Calculated properties

Within HSE06 hybrid DFT, the Si_C–Mg_C center in diamond (carbon) (charge -1, spin 1/2, about Cs symmetry, nucleus: Mg with 9 C at 1.80 to 2.22 Å and 1 Si at 2.22 Å, part of the defect, 1.8 Å from the atom with the most spin) (remark: the isotropic part lacks core polarization) is found to have a ²⁵Mg HFC principal component A_ii (smallest in magnitude) of 0.61 MHz, a ²⁵Mg principal hyperfine coupling constant of intermediate magnitude of 6.77 MHz and a largest-magnitude ²⁵Mg A-tensor eigenvalue of 7.46 MHz.

F on O's site next to Mg on Hf's site in HfZrO4 (Pc) (polar orthorhombic phase, Hf and Zr in alternate (001) planes, charge 0, spin 1/2, on the O site with 1 Hf and 2 Zr at a mean 2.11 Å, about C1 symmetry, nucleus: Mg with 6 O at 2.09 to 2.34 Å and 1 F at 2.28 Å, part of the defect, 2.1 Å from the atom with the most spin) was studied in HSE06 hybrid DFT (remark: this charge is never the stable one; the isotropic part lacks core polarization), where its ²⁵Mg HFC principal component A_ii (smallest in magnitude) equals 2.42 MHz, its ²⁵Mg principal hyperfine coupling constant of intermediate magnitude equals 3.13 MHz and its largest-magnitude ²⁵Mg A-tensor eigenvalue equals 3.15 MHz.